Q: What does DLPNO-CCSD(T)/CBS//B3LYP-D4 plus ωB97M-V/SMD solvation give for the formation of ZrF3(OOH) and Si(OH)4 from H2O2 and ZrF3(OSi(OH)3) in an aqueous medium (in pure water, 1 M undissociated molecules, continuum solvation only) (remark: checked against only a few measurements)?
A: The Gibbs free energy change for the reaction at 25 °C is -1.6 kJ mol⁻¹.

Q: What does ωB97M-V//r2SCAN+rVV10 give for Me3SiNMe2/bare GaP(110) (intact molecule, surface coverage 0.80 nm^-2) (remark: the same calculation in r2SCAN+rVV10 missed its lab check)?
A: The Ead (negative values indicate attraction to the surface) is -1.22 eV.

Q: What does HSE06-D3(BJ) on r2SCAN+rVV10 geometries give for one C atom on free-standing graphene with a divacancy rebuilt as three pentagons and three heptagons (remark: r2SCAN+rVV10 missed the one such barrier measured; bonds of the sheet break open; may not be converged; changing places with one of the sheet's atoms may be far easier; partly strain, at r2SCAN+rVV10's lattice constant)?
A: The energy of the membrane-crossing transition state relative to the separated atom and sheet is -4.30 eV and the penetration TS energy referenced to an adatom on the defect-free sheet is -3.33 eV.

Task: estimate the HSE06 on r2SCAN geometries result for an O atom (neighbours Ga at 1.84 Å (which has 4 O), Ga at 1.91 Å (3 O), Zn at 1.98 Å (4 O); 2.77 Å from the defect) at an O vacancy holding one H (charge 0; as H on metal; the missing O was bonded to 2 Ga and 1 Zn; nearest metals Ga at 1.8 Å, Ga at 1.8 Å, Zn at 2.2 Å, Ga at 3.0 Å and Zn at 3.1 Å) in amorphous Ga-Zn-O with Ga:Zn = 2:1 (remark: a learned potential made the glass; this form is never the stable one in HSE06).
Answer: l = 0 component of the spin population in the atom's PAW augmentation sphere 0.009 electrons and p-electron spin moment of the atom within its PAW sphere 0.049 electrons

Task: estimate the rev-vdW-DF2 result for the band of the Si-O stretch of OH bonded to Hf and Si (one mode per cell) at the reacting site before the step O-HfCl3* + HCOOH → O-HfCl2(O2CH)* + HCl (earlier: HfCl4 binds at O-H and loses Cl as HCl) on α-cristobalite SiO2(101) surface with 4.9 single silanol groups per nm² (1.6 nm² per periodic cell) (remark: not checked against measurements; less sure, as it couples to atoms that were held).
Answer: out-of-plane IR intensity per cell 31 km/mol

Task: estimate the TASK on r2SCAN geometries result for GaAlAs2 (P-4m2) with Be on 12.5% of the Ga sites (1.4×10²¹ cm⁻³) (ordered alloy, periodic array of neutral dopants, at the undoped r2SCAN lattice, no spin-orbit coupling) (remark: not checked against measurements).
Answer: EV(doped) − EV(undoped) with the host cores aligned 0.112 eV, spectral weight retained by the valence band edge 99 %, Be contribution to the valence band maximum 1.0 %, energy shift of the bottom of the conduction band on doping, with the cores of the host atoms lined up 0.185 eV, fraction of spectral weight preserved at the conduction band edge 95 % and percentage contribution of beryllium to the conduction band minimum (CBM) 1.7 %

Task: estimate the rev-vdW-DF2 result for CH3O adsorbed on the Rh(211) surface precovered with 9.4 × 10^14 CO/cm² (slab cell with a surface area of 1.07 nm²).
Answer: total net Bader charge summed over the adsorbate atoms -0.28 e, adsorption-induced work function shift Δφ -0.33 eV and highest-frequency harmonic mode of the adsorbate 3039 cm⁻¹

Task: estimate the LAK with a full core hole on r2SCAN geometries result for an O atom (neighbours In at 2.06 Å (which has 5 O), In at 2.14 Å (5 O), In at 2.14 Å (5 O)) in amorphous In-Ga-O with In:Ga = 3:1 (pristine structure from quench run 8, 1 eV line broadening, absolute energy scale set by the measured peak of ZnO) (remark: not checked against measurements; a learned potential made the glass).
Answer: O K-edge σ_abs at peak 1 of 5 0.89 Mb, absolute height of the 2nd of 5 peaks in the oxygen K-edge absorption spectrum 0.63 Mb, O K-edge XANES peak cross-section (peak 3 of 5) 0.78 Mb, σ_abs at the 4th of 5 O K-edge maxima 0.38 Mb and σ_abs at the 5th of 5 O K-edge maxima 0.38 Mb

Q: What does HSE06 give for C on O's site with added H near the interface of amorphous Al2O3 on amorphous InGaZnO4 (3.5 Å into the amorphous InGaZnO4 from interface 2) (remark: one site in one model)?
A: The net magnetic moment (spin only) in charge state +2 is 1 μB and the largest atomic Hirshfeld spin population, on C, charge state +2 is 0.37 μB.

Q: What does rev-vdW-DF2 give for SiH2I adsorbed on Si-terminated IrSi(011) (axes b < a < c) with 8.9 Cl per nm² adsorbed beforehand (slab cell with a surface area of 1.57 nm²)?
A: The closest Si(ads)–Ir(surf) contact is 2.32 angstrom, the closest H(ads)–Ir(surf) contact is 1.69 angstrom, the closest I(ads)–Ir(surf) contact is 2.71 angstrom, the largest Si-H bond length inside the adsorbate is 1.84 angstrom and the silicon–iodine bond length in the adsorbate is 2.75 angstrom.

Q: What does r2SCAN give for •Ge(Ge)_3 with added NH2 near the interface between GeO2 and Ge(001) (distance from interface 2 into the Ge: 1.4 Å) (remark: one site in one model; the site was built around H, so may be tight; a lower structure may be missing; the passivant also bonds to other atoms; its depth differs with its charge; not checked against measurements)?
A: The NH2 binding energy (positive = bound) vs. the free radical, charge state 0 before and after is 2.97 eV, the energy released on binding a free NH2 radical, EF at the VBM of Ge is 2.90 eV, the ΔEb (positive if bound) vs. free •NH2, EF = (E_VBM + E_CBM)/2 of Ge is 2.77 eV and the binding energy (positive if bound) relative to a free NH2 radical, Fermi level at the CBM of Ge is 2.64 eV.

Q: What does r2SCAN give for an O atom (bonded to 1 In and 2 Ga; 2.67 Å from the defect) (the lower in shift of 2 such) at interstitial H (charge +1; as a hydroxyl; nearest metals Ga at 2.4 Å, Ga at 2.5 Å, In at 2.5 Å, Ga at 2.7 Å and Ga at 3.3 Å) in amorphous In-Ga-O with In:Ga = 1:5 (remark: not checked against measurements; a learned potential made the glass; without the cell's charged background, about 0.2 eV higher per unit of positive charge; with the core hole its sign may differ)?
A: The O 1s binding energy shift in the initial-state approximation, relative to the O mean in the pristine film is -0.20 eV and the O 1s binding energy shift in the initial-state approximation, relative to the same atom without the defect is -0.14 eV.

Q: What does r2SCAN give for ruthenium (Ru) (Fm-3m, No. 225) (under [211] uniaxial tensile stress)?
A: The d(Ru–Ru) (most elongated Ru–Ru bond, tensile strain ε = 0%) is 2.676 angstrom, the d(Ru–Ru) (most elongated Ru–Ru bond, tensile strain ε = 1%) is 2.694 angstrom, the d(Ru–Ru) (most elongated Ru–Ru bond, tensile strain ε = 2.5%) is 2.722 angstrom and the d(Ru–Ru) (most elongated Ru–Ru bond, tensile strain ε = 5%) is 2.768 angstrom.

Q: What does r2SCAN+rVV10//rev-vdW-DF2 give for the reaction ZrBr2* + H* → ZrBr* + HBr* on Al-terminated D023-ZrAl3(110) (remark: this method puts whole depositions too far uphill)?
A: The reaction energy with each species adsorbed separately is 2.16 eV.

Task: estimate the harmonic transition-state theory on optB88-vdW//rev-vdW-DF2 result for the splitting of SiH3N(CH3)2* into N(CH3)2* and SiH3* on the silicon-terminated (111) face of NiSi2 already carrying 8.7 adsorbed chlorine atoms per square nanometer (slab cell with a surface area of 1.15 nm²) (remark: the same calculation in rev-vdW-DF2 missed its lab check on clean surfaces' barriers; the surface itself rearranges; may be too fast, as any rise to the separated fragments isn't counted).
Answer: decadic logarithm of the forward rate coefficient in s⁻¹ at 200 °C -23.8, decadic logarithm of the forward rate coefficient in s⁻¹ at 300 °C -18.0, decadic logarithm of the forward rate coefficient in s⁻¹ at 400 °C -13.9 and decadic logarithm of the reactive sticking coefficient at 300 °C in the absence of blocking by the layer -29.8

Q: What does TASK on r2SCAN+rVV10 geometries give for a short-circuited Pt(001)/BaTiO3(001)/Pt(001) capacitor with a tetragonal P4mm film (17 cation planes, TiO2-terminated, fcc Pt strained to the film, abrupt single-domain model, Hf in place of all the outermost cations at the top interface, polarized toward the top interface) (remark: not checked against measurements; carriers spilled into the film in r2SCAN+rVV10, so barriers and fields reflect a pinned band edge, not the interface in the reference capacitor)?
A: The top-interface n-type SBH change from its stoichiometric value is 1.12 eV.

Q: What does optB86b-vdW give for a bilayer of GaSe-type In2SSe (S-In-In-Se from the bottom) midway between AbbA BccB and AbbA CaaC stacking (sites labeled bottom to top, uppercase for anions and lowercase for cations) (remark: not checked against measurements)?
A: The electrostatic potential step Δφ across the slab (vacuum above minus below) is 417.5 mV.

Task: estimate the HSE06 ΔSCF on r2SCAN geometries result for a nearest-neighbor Sc_Zr–Nb_Zr pair in monoclinic zirconia (P21/c, No. 14) (charge 0, atom: Nb with 7 O at 1.88 to 2.31 Å, part of the defect) (remark: such values missed their lab check, which had only other elements).
Answer: Nb 3d core-level binding energy shift relative to substitutional Nb on the Zr site in charge state +1 -0.26 eV

Task: estimate the HSE06 result for a Pb_Hf center in monoclinic hafnium oxide (P21/c, No. 14) (charge +1, spin 1/2, about C1 symmetry, nucleus: O with 3 Hf at 2.05 to 2.13 Å, 2.66 Å from the atom with the most spin).
Answer: ¹⁷O HFC principal value Aii (lowest in magnitude) 2.32 MHz, intermediate-magnitude principal value of the ¹⁷O hyperfine tensor 2.70 MHz, principal component of A(¹⁷O) with the largest absolute value -16.6 MHz and core correction A1c to the ¹⁷O Fermi-contact hyperfine coupling 5.26 MHz

Task: estimate the RPBE//rev-vdW-DF2 result for CH3CCCHCCHCH* → CHCHCCHC* + CH3C* on Co/Si-terminated CoSi2(110).
Answer: reaction barrier measured from the adsorbed reactant 1.26 eV

Q: What does transition-state theory with Eckart tunneling on PW6B95-D3(BJ)//ωB97X-D3(BJ) give for the gas-phase ligand exchange GaF3 + GeH4 → GaHF2 + GeH3F (remark: not checked against measurements)?
A: The log10 k_HPL at 100 °C (k in cm³/molecule/s) is -16.1, the log10 k_HPL at 200 °C (k in cm³/molecule/s) is -15.3, the log10 k_HPL at 300 °C (k in cm³/molecule/s) is -14.8 and the log10 k_HPL at 400 °C (k in cm³/molecule/s) is -14.4.

Task: estimate the PBEsol ΔSCF on HSE06 geometries result for an O atom (bonded to 1 H at 0.97 Å, 2 Al at 1.90 to 1.92 Å and 1 Zn at 2.22 Å; bonded to the added H; 0.4 Å into the amorphous Al2O3 from the interface) at N on O's site with added H (charge +5; spin moment 1 μB; 1.1 Å into the amorphous InGaZn4O7 from the interface) in a stack of a-Al2O3/a-InGaZn4O7 stack (remark: atoms' shifts narrowly missed their lab check; one small model of the interface; includes a wider rearrangement of the stack; atoms move off their sites).
Answer: ΔEB^initial(O 1s) vs. the same atom without the defect 1.82 eV and final-state contribution to the O 1s core-level shift relative to the same atom without the defect 0.66 eV

Task: estimate the r2SCAN+rVV10 result for the reaction GeCl4(g) → GeCl3* + Cl* (dissociative adsorption) at neighbouring atoms of two dimers in one row (bare Si and bare Si) on H-terminated Si(001)-(2×1) except at the reaction site (in-plane supercell area 2.36 nm²).
Answer: d(Ge–Si) at the TS (bond formed) 2.96 angstrom, d(Cl–Si) at the TS (bond formed) 3.48 angstrom, TS bond length of the Ge–Cl bond that is cleaved 2.17 angstrom and lower-bound estimate of the transition structure's imaginary frequency 66 cm⁻¹

Q: What does r2SCAN ΔSCF on r2SCAN+rVV10 geometries give for a surface O atom (bonded to 2 Al, and to Mg of the adsorbate; level with the adsorbate-free surface's top heavy atom; one of 2 alike) beside the adsorbed product of the step O-H* + O-Mg(C5H5)* → (O)2Mg* + CpH (earlier: MgCp2 binds at O-H and loses Cp as CpH) on hydroxylated α-Al2O3(0001) surface with 15.3 bridging OH groups per nm² (θ = 0.73 nm⁻²) (remark: its lab check passed, but had no case like this; the product may have lower forms)?
A: The binding energy Eb of the oxygen 1s level with respect to the vacuum level of the surface without adsorbates (calibrated to one measured line) is 533.38 eV, the O 1s binding energy shift relative to the substrate peak is -0.86 eV, the O 1s core-level shift excluding final-state screening, relative to the same line of the substrate is -1.27 eV and the core-hole screening contribution to the O 1s BE shift relative to the substrate signal is 0.41 eV.